Compound  Space group  Theory  Remark  Result
monoclinic Zn3(AsO4)2  P21/c  DFT (r2SCAN)  -  mean Bader basin volume (Zn) 10.0 Å³; mean Bader basin volume (As) 7.8 Å³; mean Bader basin volume (O) 15.4 Å³
cubic Rh2TiAl  Fm-3m  DFT (r2SCAN)  -  states at the Fermi level per eV per atom of its element (Rh 4d) 0.77; states at the Fermi level per eV per atom of its element (Ti 3d) 0.85; states at the Fermi level per eV per atom of its element (Al 3p) 0.32
triclinic RhPS4  P-1  r²SCAN+rVV10  -  calculated band gap 1.34 eV
trigonal MgInAlF6  P312  DFT (r2SCAN)  -  calculated band gap 4.22 eV
orthorhombic La2Zn2Ge3  Cmcm  DFT (r2SCAN)  -  colour CIELAB (L*) 77; colour CIELAB (a*) 0.00; colour CIELAB (b*) 1; colour CIELAB (C*) 1
Pt6Cu5Al  Cmmm  DFT (r2SCAN)  -  interband ε2 (0.5 eV) 60; interband ε2 (0.75 eV) 39; interband ε2 (1 eV) 30; interband ε2 (1.25 eV) 24; interband ε2 (1.5 eV) 20; interband ε2 (2 eV) 16
LaAgSi  P63mc  DFT (r2SCAN)  -  plasma frequency 1.87 eV; rms Fermi velocity 4.66 ×10⁵ m/s; resistivity times mean free path 72.9 ×10⁻¹⁶ Ω m²; lowest plasma frequency 0.96 eV; highest plasma frequency 2.18 eV; resistivity times mean free path along best axis 55.6 ×10⁻¹⁶ Ω m²
Y2IrAuAl4  Amm2  DFT (r2SCAN)  -  absorption of a small sphere in water (400 to 700 nm) 16 μm²/μm³; absorption of a small sphere in water (700 to 1350 nm) 5.3 μm²/μm³
monoclinic GdY3O6  C2  DFT (r2SCAN)  -  electron effective mass 0.63 m_e
monoclinic Ba2(C2O4)2·7H2O  C2/c  r²SCAN+rVV10  -  electrons per atom (filled shells, Ba 5p) 6.0; band centre from the valence band top (filled shells, Ba 5p) -9.90 eV; electrons per atom (filled shells, H 1s) 0.4; band centre from the valence band top (filled shells, H 1s) -6.84 eV; electrons per atom (filled shells, C 2p) 1.9; band centre from the valence band top (filled shells, C 2p) -6.02 eV
monoclinic KAg2SnF8  P2/m  DFT (r2SCAN)  -  mean Bader basin volume (K) 18.5 Å³; mean Bader basin volume (Ag) 18.7 Å³; mean Bader basin volume (Sn) 9.3 Å³; mean Bader basin volume (F) 14.7 Å³
triclinic C14H18Co2N2O14  P-1  hybrid DFT (HSE06)  -  calculated least direct gap 3.88 eV
tetragonal MnPt12Cu3  P4/mmm  DFT (r2SCAN)  -  site moments (Mn) 4.07 μB
trigonal Rb2MoF6  P-3m1  r²SCAN+U  -  magnetisation 0.16 T
tetragonal Cs2Th(PO4)2  I41/amd  DFT (r2SCAN)  -  calculated least direct gap 4.62 eV; calculated band gap with spin-orbit coupling 4.47 eV
Am(IO3)3  P21/c  DFT (r2SCAN)  -  sizes of spin moments (with spin-orbit coupling, Am) 5.22 μB; net spin moment (with spin-orbit coupling) 5.82 μB per formula unit
monoclinic LaAcO2(O2)  Cm  DFT (r2SCAN)  -  calculated least direct gap 4.15 eV; calculated band gap with spin-orbit coupling 3.82 eV
monoclinic TlIn2PaSe4  P2/m  r²SCAN+rVV10  -  magnetic moment 0.10 μB/atom
monoclinic C6Br2F4  P21/c  hybrid DFT (HSE06)  -  calculated band gap 4.32 eV
trigonal CsIn(SO4)2  P-3  DFT (r2SCAN)  -  electrons per atom (filled shells, S 3p) 1.2; band centre from the valence band top (filled shells, S 3p) -5.86 eV; electrons per atom (filled shells, O 2p) 4.9; band centre from the valence band top (filled shells, O 2p) -2.59 eV
monoclinic Mo3Al2Si4  C2  DFT (r2SCAN)  -  states at the Fermi level 0.49 per eV per atom
trigonal ScRh3Al2  P-3m1  DFT (r2SCAN)  -  interband ε2 (3 eV) 12; interband ε2 (5 eV) 12
tetragonal Mg2PdPt6  P42/mnm  DFT (r2SCAN)  -  reflectance (450 nm) 63 %; reflectance (550 nm) 66 %; reflectance (633 nm) 67 %; reflectance (650 nm) 67 %
rhombohedral CaHfSb2  R3m  r²SCAN+rVV10  -  volume 28.0 Å³/atom
tetragonal TiMoPt2  P4/mmm  DFT (r2SCAN)  -  calculated band gap 0.00 eV
SrAu5In2  Immm  DFT (r2SCAN)  -  volume 22.6 Å³/atom
rhombohedral LaMgPdAg  R3m  DFT (r2SCAN)  metallic, and in good metals electrons carry most of the heat  electronic thermal conductivity by Wiedemann Franz at 300 K 33 W/(m K); bulk over shear modulus 2.63; longitudinal sound speed 3.76 km/s; transverse sound speed 1.89 km/s; mean sound speed 2.12 km/s; Debye temperature 222 K; minimum lattice thermal conductivity 0.52 W/(m K)
cubic Ti3RhN  Pm-3m  DFT (r2SCAN)  -  nearest neighbours (Ti–N) 2.04 Å; nearest neighbours (Ti–Rh) 2.88 Å
tetragonal Cs2AmCl6  I4/mmm  r²SCAN+rVV10  -  formation energy -2.22 eV/atom
Li2CdUS4  P2/m  r²SCAN shifted to the HSE06 gap  -  refractive index at long wavelengths 2.37; electronic permittivity 5.62; refractive index at 589 nm 2.52; birefringence at long wavelengths 0.214; birefringence at 589 nm 0.350; onset of direct absorption at 1 per μm 2.65 eV
Cs2ZnBiH  P21/m  r²SCAN+rVV10  -  calculated least direct gap 1.42 eV; calculated band gap with spin-orbit coupling 1.24 eV
monoclinic La4RuIr  C2/c  DFT (r2SCAN)  -  nearest neighbours (La–Ru) 2.59 Å; nearest neighbours (La–Ir) 2.82 Å